1. the gas-phase addition WOCl4 + HF → W(OH)Cl4F: ωB97X-D3(BJ) q(W) (Hirshfeld, reactant 1) 0.69 e, separation between the H and F atoms of the second reactant's reacting bond 0.93 Å, H-F Mayer BO (reacting bond, reactant 2) 0.97